Simulation summary

Formula  System  Theory  Result
the gas-phase ligand exchange IrCl3 + SiH2Cl2 → IrHCl2 + SiHCl3  -  ωB97X-D3(BJ)  Ir–Cl bond distance (reacting bond, first reactant) 2.18 angstrom; Mayer bond order of the reacting Ir-Cl bond in the first reactant 1.14; q_Hirshfeld(Ir) in the first reactant 0.28 e; R_Si–H (reacting bond in reactant 2) 1.47 angstrom; Mayer bond index for the Si-H bond that reacts in the second reactant 0.94; q_Hirshfeld(Si) in reactant 2 0.35 e
saddle point for the gas-phase IrCl3 + SiH2Cl2 → Ir(SiHCl2)Cl2 + HCl silylation reaction  triplet PES, step 2/2  ωB97X-D3(BJ)  length of the Ir–Cl bond that is cleaved in the reaction 2.42 angstrom; MBO(Ir–Cl) for the bond broken during the reaction 0.68; length of the H–Si bond that is cleaved in the reaction 2.39 angstrom; MBO(H–Si) for the bond broken during the reaction 0.09; r(Ir–Si) for the bond made in the reaction 2.31 angstrom; MBO(Ir–Si) for the bond formed during the reaction 0.94
activated complex of the gas-phase ligand exchange IrCl(CO)3 + SiH3N(CH3)2 → Ir(N(CH3)2)(CO)3 + SiH3Cl  on the singlet surface  ωB97X-D3(BJ)  bond-breaking Ir···Cl distance 3.21 angstrom; order of the breaking iridium-chlorine bond from Mayer analysis 0.07; bond-breaking Si···N distance 2.85 angstrom; order of the breaking silicon-nitrogen bond from Mayer analysis 0.11; forming Ir–N bond length 2.02 angstrom; Mayer's bond order for the nascent iridium-nitrogen bond 0.59